{"compound": "CdZnSn2Sb4", "space_group": "I-4", "system": "p-type carriers", "method": "r2SCAN with spin–orbit coupling", "remark": "The undoped crystal's own electrons and holes change the coefficient by 10 μV/K or more up to 10¹⁹ per cm³ at 300 K, up to 10¹⁹ at 600 K and up to 10²⁰ at 900 K, and the second set's often at heavier doping and lower temperature too. Those values, of which some even have their sign reversed, hang on the gap, and on giving electrons and holes the same relaxation time. r2SCAN usually makes a gap too narrow", "S (900 K, doping 1e+18 cm⁻³) [μV/K]": -81, "S (900 K, doping 1e+19 cm⁻³) [μV/K]": -23, "S (900 K, doping 1e+20 cm⁻³) [μV/K]": 158}
{"compound": "Cs3HSe2O8", "space_group": "C2/m", "system": "electrons", "method": "r2SCAN with spin–orbit coupling", "S (900 K, doping 1e+18 cm⁻³) [μV/K]": -564, "S (900 K, doping 1e+19 cm⁻³) [μV/K]": -367, "S (900 K, doping 1e+20 cm⁻³) [μV/K]": -180, "S (900 K, doping 1e+21 cm⁻³) [μV/K]": -46}
{"compound": "Ge3Sb2O9", "space_group": "P63/m", "system": "electrons", "method": "r2SCAN with spin–orbit coupling", "S (900 K, doping 1e+18 cm⁻³) [μV/K]": -705, "S (900 K, doping 1e+19 cm⁻³) [μV/K]": -506, "S (900 K, doping 1e+20 cm⁻³) [μV/K]": -309, "S (900 K, doping 1e+21 cm⁻³) [μV/K]": -115}
{"compound": "benitoite-type KCaP3O9", "system": "n-type conduction", "method": "HSE06 with spin–orbit coupling", "S (900 K, doping 1e+18 cm⁻³) [μV/K]": -557, "S (900 K, doping 1e+19 cm⁻³) [μV/K]": -360, "S (900 K, doping 1e+20 cm⁻³) [μV/K]": -176}
{"compound": "DyCuOSe", "space_group": "P4/nmm", "system": "n-type conduction", "method": "HSE06 hybrid DFT", "S (900 K, doping 1e+18 cm⁻³) [μV/K]": -476, "S (900 K, doping 1e+19 cm⁻³) [μV/K]": -283, "S (900 K, doping 1e+20 cm⁻³) [μV/K]": -129}
{"compound": "KZnPO4", "space_group": "Pna21", "system": "p-type carriers", "method": "r2SCAN with spin–orbit coupling", "remark": "The holes are so heavy that they may hop rather than move in bands, which the calculation assumes", "S (900 K, doping 1e+18 cm⁻³) [μV/K]": 885, "S (900 K, doping 1e+19 cm⁻³) [μV/K]": 687, "S (900 K, doping 1e+20 cm⁻³) [μV/K]": 489, "S (900 K, doping 1e+21 cm⁻³) [μV/K]": 290}
{"compound": "Li2Ta4O11", "space_group": "R-3c", "system": "electrons", "method": "HSE06 with spin–orbit coupling", "S (900 K, doping 1e+18 cm⁻³) [μV/K]": -740, "S (900 K, doping 1e+19 cm⁻³) [μV/K]": -541, "S (900 K, doping 1e+20 cm⁻³) [μV/K]": -343, "S (900 K, doping 1e+21 cm⁻³) [μV/K]": -144}
{"compound": "YCuW2O8", "space_group": "P-1", "system": "p-type carriers", "method": "HSE06 with spin–orbit coupling", "S (900 K, doping 1e+18 cm⁻³) [μV/K]": 773, "S (900 K, doping 1e+19 cm⁻³) [μV/K]": 574, "S (900 K, doping 1e+20 cm⁻³) [μV/K]": 376, "S (900 K, doping 1e+21 cm⁻³) [μV/K]": 179}
{"compound": "BaGe2P2", "space_group": "P42mc", "system": "p-type carriers", "method": "HSE06 with spin–orbit coupling", "S (900 K, doping 1e+18 cm⁻³) [μV/K]": 533, "S (900 K, doping 1e+19 cm⁻³) [μV/K]": 340, "S (900 K, doping 1e+20 cm⁻³) [μV/K]": 177, "S (900 K, doping 1e+21 cm⁻³) [μV/K]": 98}
{"compound": "Tl2Se3", "space_group": "C2/c", "system": "n-type conduction", "method": "HSE06 with spin–orbit coupling", "S (900 K, doping 1e+18 cm⁻³) [μV/K]": -567, "S (900 K, doping 1e+19 cm⁻³) [μV/K]": -410, "S (900 K, doping 1e+20 cm⁻³) [μV/K]": -230, "S (900 K, doping 1e+21 cm⁻³) [μV/K]": -93}
{"compound": "wolframite-type ZnMoO4", "system": "n-type conduction", "method": "HSE06 with spin–orbit coupling", "S (900 K, doping 1e+18 cm⁻³) [μV/K]": -683, "S (900 K, doping 1e+19 cm⁻³) [μV/K]": -485, "S (900 K, doping 1e+20 cm⁻³) [μV/K]": -291, "S (900 K, doping 1e+21 cm⁻³) [μV/K]": -125}
{"compound": "cubic BaSnO3", "space_group": "Pm-3m", "system": "p-type carriers", "method": "HSE06 with spin–orbit coupling", "S (900 K, doping 1e+18 cm⁻³) [μV/K]": 862, "S (900 K, doping 1e+19 cm⁻³) [μV/K]": 664, "S (900 K, doping 1e+20 cm⁻³) [μV/K]": 466, "S (900 K, doping 1e+21 cm⁻³) [μV/K]": 271}
{"compound": "γ-TaON", "system": "n-type conduction", "method": "r2SCAN with spin–orbit coupling", "S (900 K, doping 1e+18 cm⁻³) [μV/K]": -745, "S (900 K, doping 1e+19 cm⁻³) [μV/K]": -547, "S (900 K, doping 1e+20 cm⁻³) [μV/K]": -349, "S (900 K, doping 1e+21 cm⁻³) [μV/K]": -161}
{"compound": "Be4TeO7", "space_group": "F-43m", "system": "n-type conduction", "method": "HSE06 with spin–orbit coupling", "S (900 K, doping 1e+18 cm⁻³) [μV/K]": -496, "S (900 K, doping 1e+19 cm⁻³) [μV/K]": -301, "S (900 K, doping 1e+20 cm⁻³) [μV/K]": -127}
{"compound": "GeSb2Se4", "space_group": "R3m", "system": "p-type carriers", "method": "r2SCAN with spin–orbit coupling", "remark": "The undoped crystal's own electrons and holes change the coefficient by 10 μV/K or more up to 10¹⁹ per cm³ at 300 K, up to 10²⁰ at 600 K and up to 10²⁰ at 900 K, and the second set's often at heavier doping and lower temperature too. Those values, of which some even have their sign reversed, hang on the gap, and on giving electrons and holes the same relaxation time. r2SCAN usually makes a gap too narrow. HSE06 gives these bands a gap of 0.08 eV", "S (900 K, doping 1e+18 cm⁻³) [μV/K]": -2, "S (900 K, doping 1e+19 cm⁻³) [μV/K]": 17, "S (900 K, doping 1e+20 cm⁻³) [μV/K]": 122, "S (900 K, doping 1e+21 cm⁻³) [μV/K]": 73}
{"compound": "chalcopyrite MgSnSb2", "system": "p-type carriers", "method": "HSE06 with spin–orbit coupling", "S (900 K, doping 1e+18 cm⁻³) [μV/K]": 539, "S (900 K, doping 1e+19 cm⁻³) [μV/K]": 389, "S (900 K, doping 1e+20 cm⁻³) [μV/K]": 206, "S (900 K, doping 1e+21 cm⁻³) [μV/K]": 79}